Compound, Symmetry, Functional, Result, expt.
NaCl-type strontium selenide, -, DFT (PBEsol), density 4.665 g/cm³; mean distance to the nearest neighbour 3.095 Å; lattice constant a 6.190 Å; mean distance from the Sr site to its 6 nearest neighbours 3.095 Å, "density = 4.54 g/cm³, a = 6.23 Å (cF8)"
hexagonal ruthenium monosilicide, "P63/mmc, hexagonal", DFT (PBEsol), density 7.699 g/cm³; mean distance to the nearest neighbour 2.411 Å; lattice constant a 3.296 Å; lattice constant c 5.921 Å; shortest distance from Ru to another atom 2.411 Å, "RuSi (cubic): density = 8.3 g/cm³ (from unit cell size, the other of two cubic modifications, X-ray powder diffraction)"